First-principles data

LuNiSi (Pnma), (101) surface, no spin / r²SCAN / surface energy: 1.40 J/m2